Formula  System  Functional  Remark  Energy of reaction with all species adsorbed separately [eV]
Ru(10-15)-mediated dissociation RuO(Me-amd)_ad → Ru(Me-amd)_ad + O_ad  Me-amd: N,N'-dimethylacetamidinate  r²SCAN+rVV10//rev-vdW-DF2  this method puts whole depositions too far uphill  -0.28